- hafnon (hafnium(IV) silicate), defect pair of B replacing Si and a Si antisite on the Hf site, charge -1, atom: B with 4 O at 1.45 to 1.57 Å, part of the defect: r²SCAN ΔSCF (remark: such values missed their lab check, which had only other elements) B 1s BE shift referenced to the boron-on-silicon defect with charge -1 0.38 eV, B 1s BE shift due to initial-state effects, relative to the B-on-Si defect at q = -1 0.32 eV, final-state component of the B 1s CLS (vs. B_Si with q = -1) 0.06 eV